Calculated properties

SnPtS4 (Imma), neutral S-on-Pt antisite, 24-atom cell, from the pure elements | vdW-DF-C09 | defect formation enthalpy ΔH<sub>f</sub> 1.96 eV
anatase HfO<sub>2</sub>, neutral O vacancy defect, 30-atom cell, Hf-rich growth conditions | GGA-PBEsol | defect formation enthalpy ΔH<sub>f</sub> 1.36 eV